Computed values

| Compound | Theory | Remark | Result |
|---|---|---|---|
| P hop along an interfacial Si(III)-O-Si(III) unit in Si(110)/SiO2 (structure E, site 21, θ(Si-O-Si) = 139°) | HSE06 | - | energy of formation relative to the atom in the silicon crystal 4.19 eV; energy difference for the hop (final minus initial) 0.867 eV |
| oxygen on Rh(111) at -0.5% strain | the mean of r²SCAN and BEEF-vdW | - | E_ads(O) at 1/4 ML -1.92 eV; oxygen adsorption energy for the coverage step from 1/4 to 1/2 ML -1.54 eV; differential adsorption energy of oxygen on going from 1/2 to 1 monolayer -0.565 eV; work-function change Δφ at 1/4 monolayer 0.66 eV; perpendicular O vibrational frequency at 1/4 ML 478 cm-1; energy change ΔE for reversing the order of the top two layers beneath an oxygen adlayer 0.00 eV atom⁻¹ |
| P for Si in plane 4 (site 2, with 3 Ge and 1 Si as neighbours) at a contact of amorphous Ti0.50(Si,Ge)0.50 on Si0.5Ge0.5, sample 4 | r²SCAN (VASP, relaxed) | - | segregation energy E_seg from the bulk -0.362 eV; change in electron Schottky barrier height -0.463 eV; V_doped − V_undoped 4.15 Å^3 |
| -2%-strained Re/Pt/Pd(111) surface (one Re layer) with adsorbed oxygen | the mean of r²SCAN and BEEF-vdW | may be unconverged | work-function change Δφ at 1/4 monolayer -0.13 eV |
| O/Be(1 ML)/Ni(111) (ε = -4.5%) | PET-MAD (a learned potential) | - | E_ads(O) at 1/4 ML -5.21 eV; oxygen adsorption energy for the coverage step from 1/4 to 1/2 ML -5.28 eV; differential adsorption energy of oxygen on going from 1/2 to 1 monolayer -3.50 eV; perpendicular O vibrational frequency at 1/4 ML 505 cm-1 |
| O/Ag(1 ML)/Au(111) (ε = +2%) | r²SCAN (our DFT code, four layers) | - | E_ads(O) at 1/4 ML -0.673 eV; work-function change Δφ at 1/4 monolayer 1.06 eV |
| Σ7 twist (0001) grain boundary in Ru with C in hole 1 and S for its tight atom | PET-MAD (a learned potential) | - | segregation energy normalized by the number of defects -1.11 eV; excess free volume 0.520 angstrom |
| boron moving along Si³⁺–O–Si³⁺ bridge no. 21 (bond angle 139°) at the interface between (110) silicon and SiO2 (model E, charge state q = +1) | r²SCAN (VASP, on a learned potential's structure) | - | formation energy (references: atom in bulk crystalline Si, host with the same charge) 1.74 eV; energy difference for the hop (final minus initial) -0.152 eV |
| a-Zr0.50Si0.50/Si (contact sample 2, dopant: Sn_Si, plane 4, site 1, NN: 4 Si) | a tunnelling model on r²SCAN (VASP, relaxed) | - | common logarithm of the specific contact resistance ρc in Ω·cm² -9.16 |
| +8.2%-strained Mg/Ir/Pt(111) surface (one Mg layer) with adsorbed oxygen | PET-MAD (a learned potential) | - | E_ads(O) at 1/4 ML -5.27 eV; oxygen adsorption energy for the coverage step from 1/4 to 1/2 ML -4.92 eV; differential adsorption energy of oxygen on going from 1/2 to 1 monolayer -3.84 eV; perpendicular O vibrational frequency at 1/4 ML 391 cm-1 |
| oxygen on a monolayer of Re on Pt on Au(111) | r²SCAN (VASP, free layers: 2, layers: 4) | - | E_ads(O) at 1/4 ML -4.14 eV; oxygen adsorption energy for the coverage step from 1/4 to 1/2 ML -3.94 eV; differential adsorption energy of oxygen on going from 1/2 to 1 monolayer -3.36 eV; perpendicular O vibrational frequency at 1/4 ML 472 cm-1 |
| -3.7% strained Ir/Ir/Ru(0001) slab with adsorbed O atoms | PET-MAD (a learned potential) | - | E_ads(O) at 1/4 ML -2.71 eV; oxygen adsorption energy for the coverage step from 1/4 to 1/2 ML -2.20 eV; differential adsorption energy of oxygen on going from 1/2 to 1 monolayer -0.419 eV; perpendicular O vibrational frequency at 1/4 ML 568 cm-1 |
| O/Hf(0001) system at an applied strain of -2% | r²SCAN (VASP, four layers) | - | E_ads(O) at 1/4 ML -6.45 eV; work-function change Δφ at 1/4 monolayer -0.32 eV; perpendicular O vibrational frequency at 1/4 ML 445 cm-1 |
| a (21-30) grain boundary in Ru | LDA (CP2K, on a learned potential's structure) | - | RA product 0.5766 fΩ m² |
| O/Tc(1 ML)/Au(111) | HSE06 (VASP) | - | E_ads(O) at 1/4 ML -4.80 eV |
| a Σ3(112) grain boundary in Mo with O in hole 1 and S in hole 2 and O in hole 3, in a 4-fold cell | PET-MAD (a learned potential) | - | segregation energy normalized by the number of defects -0.897 eV; grain boundary energy -0.29 J/m²; excess free volume 0.590 angstrom |
| W Σ5(310) grain boundary with S at interstitial site 1 | PET-MAD (a learned potential) | - | segregation energy normalized by the number of defects -3.13 eV; excess free volume 0.746 angstrom |
| W Σ3(112) grain boundary with Si substituted at the tight site | PET-MAD (a learned potential) | - | segregation energy normalized by the number of defects -0.671 eV; excess free volume 1.11 angstrom |
| O/Lu(0001) system at an applied strain of +3% | r²SCAN (VASP, four layers) | - | E_ads(O) at 1/4 ML -6.76 eV; oxygen adsorption energy for the coverage step from 1/4 to 1/2 ML -6.58 eV; differential adsorption energy of oxygen on going from 1/2 to 1 monolayer -6.42 eV; work-function change Δφ at 1/4 monolayer 0.00 eV |
| B for Si in plane 3 (site 1, with 4 Si as neighbours) at a contact of amorphous Ti0.50Si0.50 on Si, sample 25 | r²SCAN (VASP, relaxed) | - | segregation energy E_seg from the bulk -0.713 eV; change in electron Schottky barrier height 0.532 eV; V_doped − V_undoped -11.1 Å^3 |
| Sb substituting for Si on the film side of the interface between Si and amorphous Ti0.50Si0.50 (sample 14, site 4, coordinated by 5 Ti and 3 Si) | r²SCAN (VASP, relaxed) | - | segregation energy E_seg from the bulk 0.196 eV; change in electron Schottky barrier height 0.00136 eV; V_doped − V_undoped 7.12 Å^3 |
| Σ27(115) grain boundary in Cu with S at interstitial site 1 in a 3-fold supercell | PET-MAD (a learned potential) | - | segregation energy normalized by the number of defects -0.435 eV; grain boundary energy 0.639 J/m²; excess free volume 0.544 angstrom |
| Si(111)/SiO2 interface (model A) with Si hopping via O-Si⁴⁺-O around site 1 (θ(Si-O-Si) = 117°, 117°) | PET-MAD (a learned potential) | - | energy of formation relative to the atom in the silicon crystal 3.83 eV; energy difference for the hop (final minus initial) -1.12 eV |
| sample 4 of the C-doped a-Ti0.62Si0.38/Si contact (dopant on Si site 11 of the film, coordination shell of 9 Ti) | r²SCAN | - | V_doped − V_undoped -0.213 Å^3; E_res after dopant removal -0.0014 eV; residual volume change after dopant removal (absolute value) 0.29 Å^3 |